* hydroxylated beta-Ga2O3 (010) surface with 5.8 terminal and 5.8 bridging OH groups per square nanometre, reaction O-GaEt2* + H2O → O-GaEt(OH)* + C2H6 (co-reactant's ligand exchange; following O-H* + GaEt3 → O-GaEt2* + C2H6; the grafted Ga is bonded to one O and one OH of the surface), periodic surface cell, 1.37 nm²: r2SCAN+rVV10 TS distance between the H and C atoms that become bonded 1.40 Å, TS distance between the Ga and O atoms that become bonded 2.90 Å, R(O-H) in the transition-state geometry, bond broken 1.27 Å, R(Ga-C) in the transition-state geometry, bond broken 2.18 Å, lower bound on the magnitude of the imaginary frequency at the transition state 1102 cm^-1
* amorphous Si3N4 surface with 4.3 NH2 nm⁻² and 4.3 NH nm⁻², reaction N-H* + Ru(tmm)(CO)3 → N-Ru(CO)3(tmm·H)* (Ru(tmm)(CO)3 = tricarbonyl(trimethylenemethane)ruthenium) at a full inhibitor layer of benzenethiol (bound by PhSH + NH2* → C6H5S* + NH3; 3.4 per nm²), less one molecule per cell,, simulation cell cross-section 1.16 nm²: r2SCAN+rVV10 (remark: one patch of a glass that a learned potential made; the slab has a lower form) QTAIM charge of the reacting N atom at the transition state -1.57 e, QTAIM charge of the reacting H atom at the transition state 0.37 e, QTAIM charge of the reacting Ru atom at the transition state 1.02 e, QTAIM charge of the reacting C atom at the transition state -0.16 e
* a-SiO2 functionalized with OH at 4.1 groups/nm², Sn atom (in C2H6NSn; bonded to N, and to 3 O of the surface) of the adsorbed product of the step O-H* + (O)2Sn(NMe2)2* → (O)3Sn(NMe2)* + HNMe2 (earlier: Sn(NMe2)4 binds at O-H and loses NMe2 as HNMe2, then the grafted group loses NMe2 as HNMe2 to another O-H), surface concentration Γ = 0.69 nm⁻²: r2SCAN ΔSCF on r2SCAN+rVV10 geometries (remark: not checked against measurements; one small patch, and a learned potential made the glass; the surface is metastable, as it has a lower form; the product may have lower forms) core-level Sn 3d5/2 binding-energy shift (relative to Sn bonded to 4 N in gaseous Sn(NMe2)4) 1.93 eV, initial-state part of the Sn 3d5/2 shift (relative to Sn bonded to 4 N in gaseous Sn(NMe2)4) 2.17 eV, final-state (screening) part of the Sn 3d5/2 shift (relative to Sn bonded to 4 N in gaseous Sn(NMe2)4) -0.24 eV
* CH3CCH on the Si-terminated (111) surface of CoSi2: detailed balance with unit sticking on r2SCAN+rVV10//rev-vdW-DF2 (remark: the same calculation in rev-vdW-DF2 missed its lab check on binding energies) log10(k_des/s⁻¹) at 200 °C -9.9, log10(k_des/s⁻¹) at 300 °C -5.1, log10(k_des/s⁻¹) at 400 °C -1.7
* c-BN, C-for-N substitution, q = 0, S = 1/2, approximately C_3v symmetry: r2SCAN on HSE06 geometries total spin population on the B atoms 0.19 electrons, total spin population on the C atoms 0.34 electrons, total spin population on the N atoms 0.48 electrons
* rutile GeO2 [P42/mnm], Cu on Ge's site, charge -1, spin 1, about D2h symmetry, nucleus: O with 3 Ge at 1.89 Å, 4.35 Å from the atom with the most spin, mean of 2 alike: DFT-HSE06 ¹⁷O Fermi contact term -3.86 MHz, anisotropic ¹⁷O hyperfine coupling constant b (A∥ = a + 2b) -1.26 MHz, ¹⁷O quadrupole coupling constant 8.01 MHz, nuclear quadrupole coupling asymmetry η 0.13, spin-up minus spin-down electron count in the atom's Voronoi cell 0.013 electrons, spin-up minus spin-down s occupation in the atom's PAW sphere 0.001 electrons
* 2-atom Pd cluster on the hydroxylated α-Al2O3(0001) surface (bridging OH density 15.3 nm⁻²), most stable isomer lying flat on the surface: r2SCAN+rVV10 shortest Pd-Pd distance in the cluster 2.49 Å, shortest adsorbate–O(surface) distance 2.20 Å, Q_Bader of the cluster -0.06 e, total Hirshfeld spin moment of the cluster 1.8 μB, E_adh, frozen free-cluster reference (positive = bound) 1.51 eV
* breakup of the free negative ion InF2I⁻ into InFI⁻ and F fragments: ωB97M-V//ωB97X-D3(BJ) (remark: not checked against measurements) fragmentation energy at 0 K 3.59 eV
* NbI5(g) + 13/4 SiH2Cl2(g) → NbSi2(s) + 5/4 SiI4(g) + 13/2 HCl(g): optB88-vdW//rev-vdW-DF2 (remark: this method missed its lab check, putting depositions too far uphill) reaction energy (electronic) 3.92 eV, Gibbs free energy change at 200 °C for gaseous reactants and products each at 1 bar 1.89 eV, Gibbs free energy change at 300 °C for gaseous reactants and products each at 1 bar 1.49 eV, Gibbs free energy change at 400 °C for gaseous reactants and products each at 1 bar 1.09 eV
* anatase TiO2/ZrO2 (001) superlattice, 1 and 1 cation planes in turn, stress-free, space group C2, the ideal anatase cell's axes a ≤ b, single domain at 0 K and fixed strain: DFT (LDA) (remark: the same calculation in r2SCAN+rVV10 missed its lab check; the cell is polar, so this may be a frozen ferroelectric's response) lowest principal static dielectric constant 15.0, intermediate principal static relative permittivity 29.9, largest principal static dielectric constant 82.4
* polar orthorhombic (Pca21) ZrO2 with Lu on 6.25% of the cation sites and compensating vacancies on 1.56% of the O sites, (001) film at -2% biaxial strain, one quasi-random Zr30Lu2O63 cell, single domain, axis 1 the long one and 3 along the polarization as counted from fluorite: DFT (LDA) (remark: not checked against measurements; functionals disagree widely) piezoelectric modulus e33 -1.00 C/m2
* gaseous ZrF2Cl⁺, singlet, cation of: chlorodifluorozirconium: ωB97X-D3(BJ) q_Hirshfeld(Zr) 1.36 e, Hirshfeld charge q(F) per atom -0.17 e, q_Hirshfeld(Cl) -0.01 e
* clean Mo(110), surface Mo atom (bonded to 10 Mo, and to C of the adsorbate; level with the adsorbate-free surface's top heavy atom; one of 2 alike) beside intact adsorbed RuCpEt(CO)2, surface concentration Γ = 0.89 nm⁻²: PBEsol ΔSCF on r2SCAN+rVV10 geometries (remark: its lab check passed, but had no case like this) binding energy of the Mo 3d5/2 photoemission line (zero at the Fermi level, calibrated using one measured line) 227.54 eV, binding energy offset of the molybdenum 3d5/2 photoemission peak from the substrate's own peak -0.35 eV
* gas-phase dissociative ionization e⁻ + InCl(NMe3) → In(NMe3) + Cl⁺ + 2 e⁻: CCSD(T)//ωB97X-D3(BJ) (remark: not checked against measurements) thermodynamic energy threshold E_thr at 0 K 17.49 eV
* amorphous InGaZnO_x (In/Ga/Zn molar ratio 1/2/1), Ga atom (bonded to 4 O at 1.79 to 1.94 Å), undefected host, quenched structure no. 4: r2SCAN with semicore states (remark: such values missed their lab check; a learned potential made the glass; the sign means little, as η is near 1) ⁷¹Ga quadrupolar coupling constant C_Q -21.7 MHz
* antifluorite Rh2P: RPBE + Boltzmann transport (remark: the same calculation in r2SCAN missed its lab check) ρ_ph(295 K) 4.40 μΩ·cm, ρ_ph(373 K) 5.72 μΩ·cm, ρ_ph(673 K) 10.7 μΩ·cm
* disordered RuO2 layer on Ru(0001), with 3.8 OH per nm² (a model of ruthenium's native oxide), reaction H2 → H* + H*, 1.57 nm² cell: optB88-vdW//r2SCAN+rVV10 (remark: not checked against measurements; its electronic state is in doubt; one patch of a glass that a learned potential made) final-state energy with products adsorbed, relative to reactants at infinite separation -0.48 eV
* polar orthorhombic HfO2 (space group Pca2₁), stress-free, uniform polarization reversal through the tetragonal structure: r2SCAN+rVV10 (remark: this method missed its lab check; real films switch at far lower fields) intrinsic switching field from the maximum slope of the energy path, forward 19.5 MV/cm, intrinsic coercive field from max. dE/dP along the path, backward switching 19.6 MV/cm
* reaction NO* → N* + O* on N-terminated ε-TaN(10-11): harmonic transition-state theory on RPBE//rev-vdW-DF2 log10(k_1/s⁻¹), forward step, T = 200 °C 9.2, log10(k_1/s⁻¹), forward step, T = 300 °C 9.9, log10(k_1/s⁻¹), forward step, T = 400 °C 10.4, log10 k_b (s⁻¹ per site, unit coverages) at 300 °C -15.2
* gaseous Ti(OH)4, name: tetrahydroxotitanium: ωB97M-V//ωB97X-D3(BJ) E(cation, optimized) − E(cation, neutral geometry) -1.03 eV
* aqueous-phase oxidation of GaCl2(H2O)-AsH2 (a model cluster for GaAs) with Br2 at the Ga-As bond, microsolvated by 3 additional H2O, c(etchant) = 1 mol/L, oxidation in multiple steps: PBE0-D3(BJ)/SMD//B3LYP-D4 (remark: this method missed its lab check; includes the metal's uptake of water; the metal may hold too few waters) complexation free energy at 25 °C (reactant complex minus separated reactants) -1.1 kJ/mol, Gibbs energy of the first transition state relative to the separated reactants (As-Br forms and Br-Br breaks, 25 °C) 4.8 kJ/mol, Gibbs energy of the first intermediate relative to the separated reactants (with the bond whole and no new group other than water on the metal after the oxidant has split, 25 °C) -127.8 kJ/mol, Gibbs energy of the second transition state relative to the separated reactants (As-O forms, As-Br breaks and H transfer, 25 °C) -25.1 kJ/mol, Gibbs energy of the second intermediate relative to the separated reactants (with the bond whole and no new group other than water on the metal after the oxidant has split, 25 °C) -135.1 kJ/mol, Gibbs energy of the third intermediate relative to the separated reactants (with the bond whole and no new group other than water on the metal after the oxidant has split, 25 °C) -140.4 kJ/mol
* cubic In2O3, interstitial F, most stable geometry for each charge state: DFT-HSE06 (remark: not checked against measurements) (−1/0) thermodynamic transition level above the valence band edge 0.99 eV, pressure coefficient of the (0/-1) transition level relative to the valence band maximum -9 meV/GPa, d(E_C − E_T)/dp, 0/-1 level 46 meV/GPa
* gas-phase formation of SiCl3CH3 and AlH(CH3)2 from SiHCl3 and Al(CH3)3 via ligand exchange: r2SCAN-D4//ωB97X-D3(BJ) (remark: not checked against measurements) 298 K reaction enthalpy -18.3 kJ/mol
* amorphous In-Ga-Zn oxide (In:Ga:Zn = 10:1:1), In atom (bonded to 5 O; 3.83 Å from the defect) at an O vacancy (charge +2; the missing O was bonded to 2 In and 1 Ga; nearest metals In at 2.0 Å, In at 2.2 Å, Ga at 2.3 Å, In at 3.6 Å and Zn at 3.8 Å): HSE06 on r2SCAN geometries (remark: such values missed their lab check, which had only other elements; a learned potential made the glass; includes a lasting rearrangement of the glass) ¹¹⁵In NMR quadrupolar coupling parameter C_Q 194 MHz